{"formula": "YPtSn2", "sg": "P4/nmm", "xc": "r2SCAN", "CIELAB lightness L*": 77, "a*": 0.00, "CIE b*": 3, "colour coordinate C* (CIELAB)": 3}